Relaxed structures from a DFT study of interstitial H at the In core of the Lomer edge dislocation in InP (F-43m)

They can include metastable forms and reference structures, such as a clean host or a free molecule. Learned potentials proposed many of the starting structures, and made any amorphous part.

The defect in the dipole's cell (HIn280P280, charge +3), relaxed in r2SCAN:
561
Lattice="20.6708 -20.9767 -2.0937 20.6722 20.9767 2.0832 0 0 16.707" pbc="T T T"
In 20.701 -18.756 -0.003
P 18.728 -17.206 -0.005
P 22.86 -17.248 -0.005
In 21.264 -12.769 -0.005
In 25.4 -12.794 -0.006
In 17.215 -12.655 -0.004
In 13.135 -12.459 -0.003
P 23.348 -11.259 -0.007
P 27.554 -11.339 -0.008
P 19.281 -11.199 -0.005
P 11.022 -11.106 -0.001
P 15.235 -11.107 -0.002
In 8.912 -6.981 0.003
In 13.132 -6.98 0.001
In 17.205 -6.84 -0.003
In 21.215 -6.746 -0.005
In 25.365 -6.733 -0.007
In 29.585 -6.643 -0.008
In 33.802 -6.643 -0.008
P 11.022 -5.632 0.014
P 6.939 -5.435 0.002
P 15.105 -5.435 0
P 19.13 -5.229 -0.003
P 23.24 -5.223 -0.005
P 27.417 -5.171 -0.007
P 35.97 -5.171 -0.009
P 31.694 -5.055 -0.008
In 9.084 -1.491 0.029
In 12.96 -1.491 0.028
In 1.535 -0.768 0
In 5.618 -0.838 0.003
In 16.426 -0.838 0.001
In 20.509 -0.768 -0.004
In 24.698 -0.733 -0.006
In 38.69 -0.733 -0.01
In 28.972 -0.645 -0.007
In 34.415 -0.645 -0.009
P 20.225 -20.202 2.083
In 23.122 -15.772 2.084
In 19.004 -15.743 2.083
P 25.282 -14.306 2.08
P 21.108 -14.243 2.082
P 17.118 -14.083 2.084
In 19.303 -9.755 2.083
In 23.37 -9.758 2.082
In 27.552 -9.787 2.081
In 11.022 -9.714 2.087
In 15.234 -9.717 2.089
P 8.915 -8.349 2.099
P 13.129 -8.349 2.098
P 17.27 -8.253 2.084
P 25.453 -8.251 2.082
P 21.316 -8.219 2.083
P 29.622 -8.198 2.081
In 11.022 -4.25 2.087
In 7.016 -4.045 2.105
In 15.029 -4.045 2.103
In 18.92 -3.773 2.088
In 23.028 -3.74 2.083
In 27.268 -3.659 2.081
In 36.12 -3.66 2.079
In 31.694 -3.506 2.08
P 5.252 -2.276 2.097
P 16.792 -2.276 2.094
P 20.885 -2.217 2.086
P 25.049 -2.203 2.082
P 38.338 -2.203 2.078
P 29.366 -2.112 2.081
P 34.022 -2.112 2.079
In 8.532 2.051 2.134
In 13.512 2.051 2.132
In 4.212 2.205 2.103
In 17.833 2.205 2.099
In 22.015 2.22 2.085
In 26.105 2.252 2.082
In 37.283 2.252 2.079
In 29.918 2.759 2.08
In 33.47 2.758 2.08
P 11.022 3.241 2.095
P 6.474 3.62 2.083
P 15.571 3.619 2.081
P 19.856 3.729 2.084
P 23.987 3.77 2.082
P 27.811 4.072 2.081
P 35.577 4.073 2.079
P 31.694 4.472 2.08
In 8.947 8.033 2.088
In 13.098 8.033 2.088
In 17.316 8.183 2.084
In 21.452 8.207 2.083
In 25.501 8.322 2.082
In 29.581 8.517 2.081
P 11.023 9.621 2.086
P 15.162 9.638 2.084
P 19.368 9.717 2.083
P 23.435 9.778 2.082
P 27.481 9.869 2.083
In 25.512 14.137 2.082
In 17.352 14.243 2.084
In 21.502 14.231 2.083
P 23.586 15.748 2.084
P 19.476 15.753 2.084
P 9.113 -2.645 2.193
P 12.931 -2.645 2.193
In 20.699 -18.758 4.171
P 18.727 -17.207 4.171
P 22.857 -17.249 4.17
In 21.264 -12.768 4.17
In 25.4 -12.794 4.169
In 17.216 -12.655 4.173
In 13.134 -12.459 4.174
P 23.348 -11.259 4.169
P 27.554 -11.338 4.169
P 19.282 -11.198 4.171
P 11.022 -11.106 4.176
P 15.236 -11.11 4.176
In 8.938 -6.949 4.184
In 13.106 -6.948 4.183
In 17.204 -6.84 4.174
In 21.214 -6.744 4.172
In 25.364 -6.732 4.17
In 29.585 -6.643 4.169
In 33.802 -6.643 4.168
P 11.022 -5.575 4.203
P 6.934 -5.444 4.19
P 15.109 -5.444 4.188
P 19.13 -5.23 4.175
P 23.241 -5.223 4.171
P 27.417 -5.17 4.17
P 35.97 -5.171 4.168
P 31.694 -5.054 4.168
In 9.657 -1.161 4.243
In 12.388 -1.161 4.243
In 1.552 -0.762 4.179
In 5.699 -0.833 4.189
In 16.345 -0.833 4.187
In 20.492 -0.762 4.175
In 24.694 -0.733 4.171
In 38.694 -0.732 4.167
In 28.971 -0.645 4.169
In 34.416 -0.645 4.167
P 7.919 0.633 4.185
P 14.125 0.633 4.184
P 3.744 0.75 4.178
P 18.3 0.75 4.174
P 22.49 0.775 4.171
P 26.703 0.832 4.17
P 36.685 0.832 4.166
P 30.578 1.379 4.168
P 32.81 1.379 4.168
In 11.022 4.846 4.191
In 6.658 5.123 4.176
In 15.387 5.123 4.174
In 19.594 5.204 4.174
In 23.712 5.233 4.171
In 27.696 5.503 4.169
In 35.692 5.503 4.168
In 31.694 5.822 4.168
P 8.92 6.461 4.176
P 13.125 6.46 4.175
P 17.434 6.67 4.171
P 21.608 6.733 4.171
P 25.597 6.894 4.17
P 29.589 7.132 4.169
P 33.799 7.132 4.168
In 11.023 11.185 4.175
In 15.164 11.19 4.173
In 19.346 11.218 4.172
In 23.414 11.221 4.169
In 27.482 11.26 4.175
P 17.263 12.725 4.173
P 25.446 12.724 4.17
P 13.094 12.779 4.173
P 21.4 12.758 4.172
In 19.689 17.237 4.173
In 23.796 17.204 4.175
P 21.831 18.76 4.174
P 20.224 -20.202 6.259
In 23.12 -15.771 6.257
In 19.004 -15.744 6.259
P 25.279 -14.303 6.258
P 21.107 -14.242 6.258
P 17.119 -14.084 6.261
In 19.303 -9.756 6.26
In 23.371 -9.758 6.258
In 27.552 -9.786 6.257
In 11.022 -9.71 6.264
In 15.231 -9.711 6.262
P 8.916 -8.345 6.267
P 13.127 -8.345 6.266
P 17.272 -8.255 6.261
P 25.453 -8.251 6.258
P 21.317 -8.22 6.259
P 29.622 -8.198 6.257
In 11.022 -4.133 6.268
In 7.043 -4.01 6.268
In 15.002 -4.009 6.267
In 18.918 -3.767 6.261
In 23.028 -3.738 6.259
In 27.268 -3.659 6.258
In 36.119 -3.659 6.256
In 31.694 -3.505 6.257
P 9.071 -2.587 6.268
P 12.973 -2.588 6.268
P 5.242 -2.276 6.265
P 16.802 -2.276 6.263
P 20.889 -2.217 6.26
P 25.051 -2.203 6.259
P 38.336 -2.203 6.255
P 29.366 -2.112 6.257
P 34.021 -2.112 6.256
In 8.505 2.046 6.271
In 13.539 2.046 6.27
In 4.206 2.198 6.266
In 17.839 2.198 6.262
In 22.017 2.219 6.26
In 26.105 2.251 6.259
In 37.283 2.251 6.255
In 29.918 2.758 6.256
In 33.47 2.758 6.257
P 11.022 3.225 6.264
P 6.458 3.626 6.264
P 15.587 3.625 6.262
P 19.859 3.727 6.26
P 23.989 3.77 6.259
P 27.811 4.072 6.257
P 35.577 4.072 6.256
P 31.694 4.472 6.256
In 8.945 8.032 6.264
In 13.1 8.032 6.263
In 17.316 8.182 6.26
In 21.453 8.208 6.259
In 25.5 8.321 6.259
In 29.582 8.518 6.258
P 11.023 9.62 6.263
P 15.162 9.638 6.261
P 19.368 9.717 6.26
P 23.435 9.779 6.258
P 27.48 9.866 6.261
In 25.512 14.137 6.26
In 17.352 14.244 6.261
In 21.502 14.232 6.26
P 23.586 15.747 6.262
P 19.476 15.754 6.261
In 20.697 -18.757 8.346
P 18.726 -17.205 8.348
P 22.854 -17.246 8.346
In 21.265 -12.769 8.347
In 25.4 -12.794 8.347
In 17.216 -12.656 8.348
In 13.135 -12.46 8.349
P 23.349 -11.259 8.347
P 27.554 -11.338 8.346
P 19.282 -11.199 8.348
P 11.022 -11.109 8.348
P 15.237 -11.111 8.347
In 8.938 -6.939 8.346
In 13.106 -6.938 8.345
In 17.202 -6.837 8.348
In 21.215 -6.744 8.347
In 25.365 -6.732 8.346
In 29.585 -6.643 8.345
In 33.802 -6.643 8.344
P 11.022 -5.567 8.335
P 6.931 -5.439 8.345
P 15.113 -5.439 8.344
P 19.133 -5.23 8.346
P 23.242 -5.223 8.347
P 27.418 -5.17 8.346
P 35.97 -5.171 8.344
P 31.694 -5.054 8.345
In 9.656 -1.18 8.316
In 12.389 -1.18 8.316
In 5.701 -0.833 8.345
In 16.343 -0.833 8.343
In 20.492 -0.762 8.347
In 24.695 -0.733 8.347
In 38.692 -0.733 8.343
In 28.972 -0.645 8.346
In 34.416 -0.645 8.344
P 7.923 0.628 8.348
P 14.121 0.628 8.346
P 18.301 0.748 8.348
P 22.491 0.774 8.347
P 26.704 0.832 8.347
P 36.684 0.833 8.343
P 30.578 1.379 8.345
P 32.81 1.379 8.345
In 11.022 4.837 8.346
In 15.39 5.127 8.348
In 19.596 5.205 8.346
In 23.712 5.233 8.347
In 27.696 5.502 8.345
In 35.693 5.503 8.344
In 31.694 5.821 8.345
P 17.437 6.673 8.349
P 21.609 6.734 8.347
P 25.597 6.892 8.346
P 29.589 7.131 8.345
P 33.799 7.131 8.344
In 15.165 11.19 8.349
In 19.346 11.218 8.348
In 23.413 11.221 8.347
In 27.485 11.265 8.347
P 17.263 12.725 8.349
P 25.444 12.722 8.347
P 13.094 12.779 8.35
P 21.399 12.757 8.348
In 19.688 17.239 8.349
In 23.798 17.21 8.348
P 21.827 18.76 8.348
In 1.552 -0.762 8.351
P 3.743 0.748 8.352
In 6.654 5.127 8.35
P 8.921 6.458 8.351
P 13.124 6.458 8.35
In 11.023 11.185 8.35
P 20.211 -20.197 10.436
In 23.121 -15.771 10.434
In 19.004 -15.743 10.436
P 25.282 -14.306 10.436
P 21.108 -14.242 10.436
P 17.119 -14.083 10.437
In 19.304 -9.757 10.437
In 23.371 -9.758 10.435
In 27.552 -9.786 10.434
In 11.022 -9.714 10.434
In 15.233 -9.715 10.433
P 8.915 -8.35 10.425
P 13.128 -8.349 10.424
P 17.272 -8.255 10.435
P 25.453 -8.251 10.435
P 21.317 -8.219 10.436
P 29.622 -8.197 10.434
In 11.021 -4.2 10.431
In 7.026 -4.026 10.427
In 15.018 -4.026 10.426
In 18.922 -3.771 10.432
In 23.031 -3.74 10.434
In 27.269 -3.659 10.434
In 36.118 -3.66 10.432
In 31.694 -3.505 10.433
P 9.092 -2.628 10.369
P 12.951 -2.629 10.369
P 5.242 -2.278 10.432
P 16.802 -2.278 10.429
P 20.891 -2.218 10.433
P 25.052 -2.203 10.435
P 38.335 -2.203 10.431
P 29.367 -2.112 10.434
P 34.021 -2.112 10.432
In 8.507 2.047 10.41
In 13.537 2.047 10.409
In 4.202 2.203 10.431
In 17.842 2.203 10.427
In 22.018 2.219 10.434
In 26.106 2.251 10.435
In 37.282 2.252 10.431
In 29.918 2.758 10.434
In 33.47 2.759 10.433
P 11.022 3.224 10.436
P 6.459 3.627 10.439
P 15.585 3.626 10.438
P 19.862 3.731 10.435
P 23.99 3.771 10.435
P 27.811 4.072 10.434
P 35.577 4.073 10.433
P 31.694 4.472 10.434
In 8.946 8.033 10.436
In 13.1 8.033 10.435
In 17.316 8.183 10.438
In 21.452 8.207 10.435
In 25.5 8.321 10.434
In 29.581 8.517 10.433
P 11.023 9.62 10.438
P 15.162 9.638 10.438
P 19.368 9.717 10.438
P 23.434 9.778 10.435
P 27.479 9.866 10.432
In 25.514 14.14 10.433
In 17.352 14.244 10.437
In 21.502 14.232 10.435
P 23.584 15.746 10.433
P 19.474 15.753 10.436
In 20.699 -18.756 12.523
P 18.727 -17.205 12.525
P 22.857 -17.244 12.525
In 21.264 -12.769 12.525
In 25.4 -12.793 12.524
In 17.216 -12.655 12.525
In 13.134 -12.459 12.526
P 23.349 -11.259 12.524
P 27.554 -11.339 12.523
P 19.282 -11.198 12.526
P 11.022 -11.106 12.525
P 15.236 -11.109 12.523
In 8.923 -6.974 12.517
In 13.121 -6.974 12.516
In 17.209 -6.843 12.523
In 21.215 -6.745 12.524
In 25.365 -6.733 12.523
In 29.585 -6.643 12.522
In 33.802 -6.643 12.521
P 11.022 -5.615 12.499
P 6.936 -5.447 12.512
P 15.108 -5.447 12.51
P 19.131 -5.229 12.522
P 23.241 -5.223 12.523
P 27.417 -5.17 12.523
P 35.97 -5.171 12.521
P 31.694 -5.054 12.522
In 9.308 -1.318 12.465
In 12.738 -1.319 12.465
In 1.528 -0.765 12.526
In 5.62 -0.833 12.516
In 16.425 -0.833 12.514
In 20.517 -0.766 12.522
In 24.702 -0.733 12.523
In 38.685 -0.734 12.52
H 11.023 -0.571 12.535
In 28.974 -0.646 12.523
In 34.414 -0.645 12.521
P 7.845 0.673 12.518
P 14.2 0.673 12.517
P 3.702 0.77 12.527
P 18.343 0.77 12.523
P 22.504 0.779 12.524
P 26.708 0.833 12.524
P 36.68 0.834 12.52
P 30.578 1.38 12.522
P 32.81 1.38 12.522
In 11.022 4.848 12.509
In 6.659 5.126 12.526
In 15.386 5.125 12.524
In 19.595 5.206 12.523
In 23.712 5.233 12.524
In 27.696 5.503 12.522
In 35.693 5.503 12.521
In 31.694 5.821 12.522
P 8.92 6.462 12.526
P 13.124 6.461 12.525
P 17.434 6.671 12.527
P 21.608 6.734 12.525
P 25.597 6.893 12.523
P 29.589 7.132 12.522
P 33.799 7.132 12.521
In 11.023 11.186 12.526
In 15.164 11.19 12.526
In 19.346 11.218 12.525
In 23.412 11.22 12.524
In 27.483 11.261 12.518
P 17.263 12.725 12.526
P 25.444 12.721 12.521
P 13.094 12.779 12.527
P 21.399 12.757 12.524
In 19.686 17.237 12.523
In 23.794 17.206 12.519
P 21.825 18.759 12.521
P 20.22 -20.197 14.613
In 23.123 -15.771 14.614
In 19.004 -15.742 14.614
P 25.283 -14.306 14.612
P 21.109 -14.243 14.614
P 17.118 -14.082 14.614
In 19.303 -9.756 14.614
In 23.37 -9.758 14.612
In 27.552 -9.787 14.611
In 11.022 -9.718 14.616
In 15.236 -9.72 14.613
P 8.914 -8.352 14.613
P 13.13 -8.352 14.612
P 17.27 -8.253 14.615
P 25.453 -8.251 14.612
P 21.316 -8.219 14.613
P 29.622 -8.197 14.611
In 11.021 -4.317 14.618
In 6.998 -4.06 14.602
In 15.046 -4.06 14.601
In 18.926 -3.777 14.613
In 23.031 -3.742 14.613
In 27.269 -3.66 14.611
In 36.119 -3.66 14.61
In 31.694 -3.506 14.61
P 9.132 -2.686 14.573
P 12.911 -2.687 14.573
P 5.249 -2.279 14.614
P 16.795 -2.278 14.611
P 20.888 -2.219 14.613
P 25.051 -2.203 14.612
P 38.336 -2.203 14.609
P 29.367 -2.112 14.611
P 34.021 -2.112 14.61
In 8.533 2.052 14.589
In 13.511 2.053 14.588
In 4.209 2.209 14.61
In 17.836 2.209 14.606
In 22.017 2.22 14.612
In 26.106 2.252 14.612
In 37.282 2.252 14.609
In 29.918 2.759 14.611
In 33.47 2.759 14.61
P 11.022 3.24 14.606
P 6.474 3.621 14.619
P 15.57 3.621 14.617
P 19.858 3.732 14.614
P 23.988 3.772 14.613
P 27.811 4.073 14.611
P 35.577 4.073 14.61
P 31.694 4.472 14.61
In 8.947 8.034 14.614
In 13.098 8.034 14.614
In 17.316 8.183 14.614
In 21.452 8.207 14.613
In 25.5 8.321 14.611
In 29.582 8.518 14.61
P 11.023 9.622 14.615
P 15.162 9.638 14.615
P 19.368 9.717 14.614
P 23.434 9.778 14.613
P 27.48 9.868 14.608
In 25.508 14.133 14.609
In 17.351 14.243 14.614
In 21.501 14.231 14.612
P 23.585 15.747 14.609
P 19.475 15.754 14.613
P 7.931 0.674 16.707
P 14.114 0.673 16.705
P 3.718 0.778 16.707
P 18.327 0.777 16.703
P 22.496 0.779 16.701
P 26.704 0.833 16.701
P 36.684 0.833 16.697
P 30.578 1.379 16.699
P 32.81 1.38 16.699
In 11.022 4.846 16.708
In 6.661 5.128 16.707
In 15.383 5.127 16.705
In 19.593 5.206 16.704
In 23.712 5.234 16.702
In 27.696 5.504 16.699
In 35.692 5.504 16.698
In 31.694 5.822 16.699
P 8.922 6.462 16.704
P 13.123 6.461 16.703
P 17.432 6.67 16.703
P 21.607 6.733 16.702
P 25.597 6.895 16.7
P 29.589 7.133 16.699
P 33.799 7.133 16.698
In 11.023 11.186 16.704
In 15.164 11.19 16.703
In 19.346 11.218 16.702
In 23.413 11.221 16.701
In 27.48 11.257 16.698
P 17.263 12.725 16.703
P 25.447 12.724 16.701
P 13.095 12.779 16.704
P 21.4 12.758 16.701
In 19.686 17.235 16.702
In 23.79 17.199 16.7
P 21.828 18.758 16.701
